DFT results

monoclinic ZrO$_2$, Se-on-O substitution (SeO), charge -1, spin 1/2, on the O site with 3 Zr at a mean 2.09 Å, about C1 symmetry, nucleus: O with 4 Zr at 2.15 to 2.27 Å, 2.27 Å from the atom with the most spin / hybrid DFT (HSE06) / ¹⁷O A-tensor eigenvalue of smallest magnitude: -2.16 MHz / ¹⁷O HFC principal value A$_{ii}$ (second largest in magnitude): 3.12 MHz / ¹⁷O HFC principal value A$_{ii}$ (greatest in magnitude): 4.60 MHz / core correction A$_{1c}$ to the ¹⁷O Fermi-contact hyperfine coupling: 0.45 MHz
monoclinic HfO$_2$, Mg-Zr pair (MgHf–ZrHf), charge -1, spin 1/2, about C1 symmetry, nucleus: O with 1 Zr at 1.97 Å, 1 Mg at 2.02 Å and 1 Hf at 2.07 Å, 2.77 Å from the atom with the most spin / hybrid DFT (HSE06) (remark: this charge is never the stable one) / ¹⁷O A-tensor eigenvalue of smallest magnitude: -1.16 MHz / ¹⁷O HFC principal value A$_{ii}$ (second largest in magnitude): -1.21 MHz / ¹⁷O HFC principal value A$_{ii}$ (greatest in magnitude): -12.4 MHz / core correction A$_{1c}$ to the ¹⁷O Fermi-contact hyperfine coupling: 2.87 MHz